Simulation summary

We ran LDA (VWN) on Ge2SbGaTe5 [P3m1] (remark: doubtful: the k-mesh, or the interpolation on it, may be too coarse) and found that its N(E) within ~0.2 eV of EF is 0.305 states/eV per atom. We ran r2SCAN+rVV10 on GeSiC [P3m1] and found that its N(E) within ~0.2 eV of EF is 0.158 states/eV per atom. When AuCoNbY [Amm2] (at 6 GPa) is calculated with LDA (remark: doubtful: the average over energy may be far from the value at the Fermi level itself, and can even change the other way), the N(E) within ~0.2 eV of EF is 0.533 states/eV per atom. We ran r2SCAN on Cd2STe [P4/mmm] and found that its N(E) within ~0.2 eV of EF is 0.136 states/eV per atom. When NiCoGeSi [Pmn21] (on the lattice of PdNiGeSi) is calculated with vdW-DF2, the N(E) within ~0.2 eV of EF is 0.421 states/eV per atom. We ran PBEsol on Ti2Hf2C3N [R-3m] (-1% biaxial strain in the (0001) plane) and found that its N(E) within ~0.2 eV of EF is 0.147 states/eV per atom, its strain energy is 4.168 meV atom⁻¹ and its direction-averaged in-plane stress σip (positive for tension) is -6.084 GPa. When Ni2LaAs2 [I4/mmm] is calculated with r2SCAN, the N(E) within ~0.2 eV of EF is 0.454 states/eV per atom. When La3Si2 [P4/mbm] (-2.4% biaxial strain in the (001) plane) is calculated with PBEsol, the N(E) within ~0.2 eV of EF is 1.110 states/eV per atom. When NbTaHfSe6 [P3m1] is calculated with rev-vdW-DF2, the N(E) within ~0.2 eV of EF is 0.496 states/eV per atom. When TiGe [P4/nmm] is calculated with PBEsol, the N(E) within ~0.2 eV of EF is 0.626 states/eV per atom. We ran LAK on Sn4CuP3 [P-6m2] (at 1 GPa) and found that its N(E) within ~0.2 eV of EF is 0.415 states/eV per atom. We ran r2SCAN on TaWN2 [Pmm2] and found that its N(E) within ~0.2 eV of EF is 0.378 states/eV per atom and its Fermi velocity averaged over the Fermi surface is 5.161 10⁵ m/s.